First-principles data

## monoclinic HfNTe (P2/c, monoclinic), (0 1 0) surface plane
r2SCAN results
surface energy: 0.03 J m-2

## monoclinic AgMo3O10 (P2/c, monoclinic)
r2SCAN+U results
D_calc: 4.80 g/cm3
energy relative to competing phases: 54 meV per atom

## Mg2GeO4 (Fd-3m)
HSE06 results
theoretical Eg: 5.19 eV
experiment: Mg2GeO4 (spinel, Fd-3m): optical gap = 5.1 eV (film, spectroscopic ellipsometry)

## Co2O3 (Cm)
r2SCAN+U+rVV10 results
bulk modulus K: 187 GPa

## trigonal Zr4C2SCl3 (P-3m1, trigonal)
r2SCAN results
modulus of rigidity: 28 GPa
Young's modulus: 70 GPa

## orthorhombic KY4Ge5 (Cmcm, orthorhombic)
r2SCAN results
D_calc: 5.17 g/cm3
energy relative to competing phases: 51 meV per atom
crystal binding energy relative to isolated atoms: 4.46 eV/atom
density of states at the Fermi energy: 0.47 per eV per atom

## (N2O)(SO2F2)3 (P1), (10-4) surface
r2SCAN+rVV10 results
surface energy: 0.13 J m-2

## hexagonal ScNbFeAl3 (P63mc, hexagonal)
r2SCAN results
net magnetic moment μ: 0.00 μ_B/atom

## monoclinic Cs3Ta18W12Sn2Sb4 (C2/m, monoclinic)
r2SCAN+rVV10 results
formation energy: -0.08 eV/atom

## tetragonal FeSbO4 (I41md, tetragonal), elements: metals
r2SCAN+U results
minimum anti-site pair energy: 0.37 eV

## tetragonal Nb4O (I4/mmm, tetragonal), (1 0 0) surface plane
r2SCAN results
workfunction: 3.89 eV

## triclinic CsSc17Hf5Se24S12 (P1, triclinic)
r2SCAN+rVV10 results
V/N: 23.7 Å^3/atom

## AlTi4Ge2AsO16 (Pmma), (001) surface
r2SCAN results
semilocal ionization energy: 7.92 eV
χ (semilocal DFT): 6.27 eV

## monoclinic Bi8Ga14ZrRuO36 (P2, monoclinic)
r2SCANh results
formation energy: -1.86 eV/atom

## Ni5Zn3B2 (P4/mbm), (110) surface, slab: large
learned potential, on a structure that it relaxed and DFT didn't results
hydrogen adsorption energy predicted by a machine-learning interatomic potential on a structure optimised by the potential rather than by DFT: -0.54 eV
MLIP adsorption energy of CO at the MLIP-relaxed geometry, without DFT relaxation: -1.36 eV
H adsorption energy minus CO adsorption energy from a machine-learned potential (geometry optimised with that potential, not DFT): 0.82 eV

## orthorhombic LaAlN2 (Pna21, orthorhombic)
a fit to the RPA's screening (on r2SCAN's bands) results
inverse screening length: 1.35 Å⁻¹